H at an interstitial site in amorphous In-Ti oxide (In:Ti = 5:1 at. ratio) | HISS (remark: a learned potential made the glass; the activation energy is too high, to judge by measurements on In-Ga-Zn oxides) | sample-to-sample σ of the long-range E$_m$ referenced to the deepest site, q = +1: 0.19 eV
H interstitial in amorphous In-W-Zn-O (In:W:Zn = 3:1:2) | HISS (remark: a learned potential made the glass; the activation energy is too high, to judge by measurements on In-Ga-Zn oxides) | sample-to-sample σ of the long-range E$_m$ referenced to the deepest site, q = +1: 0.18 eV
H at an interstitial site in amorphous In-Ga oxide (In:Ga = 2:1 at. ratio) | HSE06 (relaxed in HSE06) (remark: a learned potential made the glass; the activation energy is too high, to judge by measurements) | sample-to-sample σ of the long-range E$_m$ referenced to the deepest site, q = +1: 0.11 eV
interstitial H in amorphous In-Ga-Zn oxide (In:Ga:Zn = 10:1:1) | HSE06 (relaxed in HSE06) (remark: a learned potential made the glass; the activation energy is too high, to judge by measurements) | sample-to-sample σ of the long-range E$_m$ referenced to the deepest site, q = +1: 0.15 eV
interstitial H in amorphous In-Sn-Zn oxide (In:Sn:Zn = 1:1:1) | DD-PBE0 (remark: a learned potential made the glass; the activation energy is too high, to judge by measurements on In-Ga-Zn oxides) | sample-to-sample σ of the long-range E$_m$ referenced to the deepest site, q = +1: 0.20 eV